## monoclinic GeIrS3 (P21/m)
r²SCAN+rVV10 results
abs. cross section per particle volume (small sphere in water, 400–700 nm): 10 μm²/μm³
abs. cross section per particle volume (small sphere in water, 700–1350 nm): 3.8 μm²/μm³

## tetragonal Fe6RhIr (P4/mmm)
r2SCAN results
fractional change in magnetic moment per fractional change in volume: 0.37
bulk modulus of elasticity: 211 GPa

## high-pressure orthorhombic FeP4
r2SCAN results
splitting of the top two valence bands: 0.36 eV

## triclinic C12H5Cl5 (P-1)
r²SCAN+rVV10 results
splitting of the top two valence bands: 0.03 eV